Calculated properties

## As<sub>4</sub>Se<sub>3</sub> [R-3m]
r2SCAN+D4 results
remark: doubtful: it includes the strain energy of another functional's geometry
ΔH<sub>f</sub>: -0.06 eV atom⁻¹

## InPt<sub>2</sub>U [Fm-3m]
PBEsol results
remark: not the ground state
total magnetic moment per atom: 0.41 μB/atom

## HfK<sub>2</sub>Se<sub>4</sub>Sn [Imma]
r²SCAN results
remark: doubtful
electron band mass: 0.58 m₀

## As<sub>2</sub>S<sub>2</sub>Se [R3m], +0.5% equibiaxial strain in (0001)
r2SCAN+D3(BJ) results
calculated smallest direct gap: 0.848 eV

## GeIrTa [P-42m]
GAM results
ΔH<sub>f</sub>: 0.04 eV atom⁻¹

## Al<sub>3</sub>Rh<sub>2</sub>W [P4/mmm]
PBEsol results
density of states within about 0.2 eV of the Fermi energy: 0.643 states/eV per atom

## ordered ZnSe<sub>0.25</sub>Te<sub>0.75</sub> [Cmmm]
PET-MAD-S 1.6 (machine-learned potential) results
V/N: 22.3 Å^3/atom

## Ag3Al5 [Cm], +2% biaxial strain in the (001) plane
r²SCAN results
distance from silver to the furthest atom in its first coordination sphere: 2.981 angstrom
strain perpendicular to the (001) plane: -1.967 %

## O<sub>2</sub>Zr [Pca2<sub>1</sub>], -1.5% equibiaxial strain in (010)
MS1 results
harmonic average of the effective mass of holes over crystal directions: 1.841 m₀

## MnFe2Al4 [R-3m]
HISS results
calculated VBM–CBM gap: 0.00 eV

## ordered Sc<sub>0.125</sub>In<sub>0.75</sub>Ga<sub>0.125</sub>N [P3m1]
mBEEF results
electron band mass: 0.10 m₀

## Ag<sub>3</sub>HfRhTi [P4mm]
BLYP results
V/N: 18.4 Å^3/atom

## BaCu<sub>2</sub>Pt<sub>3</sub> [P6/mmm]
MACE-MPA-0 (machine-learned potential) results
V/N: 18.6 Å^3/atom

## LiAgScAlS4 [I-4]
HSE06 results
V/N: 22.1 Å^3/atom

## ZrCoGa2 [Cmcm]
PBEsol+DMFT results
maximum PM-phase persistent d-shell moment: 0.108 Bohr magnetons
largest instantaneous d-shell magnetic moment: 1.410 Bohr magnetons
quasiparticle mass enhancement: 1.218

## Zr3V2C3N2 [I4/mmm]
PBEsol results
density of states within about 0.2 eV of the Fermi energy: 0.490 states/eV per atom
modulus of rigidity (Hill average): 172.1 GPa
polycrystalline Young's modulus (Hill): 423.1 GPa
C11: 508.2 GPa
C12: 191.3 GPa
C13: 112.8 GPa